Calculated properties

Formula	Symmetry	Method	Result
C14H20ClIrN2S	P-1	r²SCAN+rVV10	ΔE_hull 171 meV per atom; E_coh 4.62 eV/atom; ρ 2.23 g/cm³; formation energy per atom including spin-orbit coupling -0.103 eV/atom
C17H18O4	Cc	r²SCAN+rVV10	ΔE_hull 226 meV per atom; E_coh 4.92 eV/atom; ρ 1.33 g/cm³